{"compound": "KCu2NbSe4", "space_group": "No. 6", "system": "substitutional Ni impurity at the Cu site (Ni_{Cu}) (site 2 of 2), substituted fraction x = 1/8", "method": "r²SCAN+rVV10", "net spin magnetization integrated over the cell [Bohr magnetons]": 1, "highest spin magnetic moment among all atomic sites [Bohr magnetons]": 0.803}